Simulation summary

[HSE06 on r2SCAN geometries] amorphous In-Zn oxide (In:Zn = 1:5), Zn atom (bonded to 4 O at 1.93 to 2.05 Å), defect-free, quenched sample 3 (remark: such values missed their lab check; a learned potential made the glass): C_Q(⁶⁷Zn) = -27.8 MHz
[HSE06 on r2SCAN geometries] low-density a-InGaZnO4 model with ρ = 5.53 g·cm⁻³, Zn atom (bonded to 5 O; 2.41 Å from the defect) at interstitial H (charge +1; as a hydroxyl; nearest metals Zn at 2.4 Å, Ga at 2.7 Å, Zn at 2.8 Å, Ga at 2.8 Å and Zn at 2.9 Å) (remark: such values missed their lab check; a learned potential made the glass): C_Q(⁶⁷Zn) = -25.8 MHz
[HSE06 on r2SCAN geometries] amorphous InGaZnO_x (In/Ga/Zn molar ratio 1/3/6), Zn atom (bonded to 4 O; 3.35 Å from the defect) at an O vacancy with one H 2.5 Å away (charge -1; as H on metal; the missing O was bonded to 1 Ga and 2 Zn; the metals nearest to the vacant site are Zn at 1.3 Å, Ga at 1.7 Å, Ga at 2.8 Å, Zn at 2.9 Å and Zn at 3.4 Å) (remark: such values missed their lab check; a learned potential made the glass; metals trap two of the electrons, and in HSE06 such forms are almost never as stable as charge +1): C_Q(⁶⁷Zn) = 21.6 MHz
[r2SCAN meta-GGA] amorphous oxide of In and Zn in the atomic ratio 1:2, Zn atom (bonded to 4 O at 1.95 to 2.02 Å), defect-free quenched configuration #4 (remark: such values missed their lab check; a learned potential made the glass): C_Q(⁶⁷Zn) = -11.4 MHz, electric-field-gradient (EFG) asymmetry η = 0.73
[HSE06 on r2SCAN geometries] amorphous In-Ga-Zn oxide (In:Ga:Zn = 5:1:6), Zn atom (bonded to 5 O at 1.95 to 2.24 Å), defect-free, quenched sample 5 (remark: such values missed their lab check; a learned potential made the glass; the sign means little, as η is near 1): C_Q(⁶⁷Zn) = -25.5 MHz
[r2SCAN meta-GGA] amorphous oxide of In and Zn in the atomic ratio 1:3, Zn atom (neighbours O at 1.96, 2.05 and 2.08 Å; H at 1.75 Å; nearest metal Zn at 2.86 Å; 1.75 Å from the defect) at an O vacancy holding two H (charge 0; as two H on metals; the missing O was bonded to 3 In and 1 Zn; nearest metals In at 1.7 Å, Zn at 2.3 Å, In at 2.4 Å, In at 2.7 Å and In at 3.6 Å) (remark: such values missed their lab check; a learned potential made the glass): C_Q(⁶⁷Zn) = -21.0 MHz, electric-field-gradient (EFG) asymmetry η = 0.26
[LAK on r2SCAN geometries] amorphous In-Ga-Zn oxide (In:Ga:Zn = 2:1:2), Zn atom (bonded to 5 O; 3.86 Å from the defect) at an O vacancy holding one H (charge -1; as H on metal; the missing O was bonded to 1 In, 1 Ga and 1 Zn; nearest metals Ga at 1.8 Å, Zn at 1.9 Å, Zn at 2.5 Å, In at 2.7 Å and Ga at 3.6 Å) (remark: such values missed their lab check; a learned potential made the glass; it may ionize in a larger cell; metals trap two of the electrons, and in HSE06 such forms are almost never as stable as charge +1; the sign means little, as η is near 1): C_Q(⁶⁷Zn) = 9.1 MHz
[LAK on r2SCAN geometries] amorphous oxide of Ga and Zn in the atomic ratio 1:5, Zn atom (bonded to 4 O and 1 H; to 4 O without the defect; 1.76 Å from the defect) at interstitial H (charge -1; as H on metal; nearest metals Zn at 1.6 Å, Zn at 1.8 Å, Zn at 3.1 Å, Zn at 3.2 Å and Ga at 3.3 Å) (remark: such values missed their lab check; a learned potential made the glass; usually not the lowest form at this charge): C_Q(⁶⁷Zn) = 20.0 MHz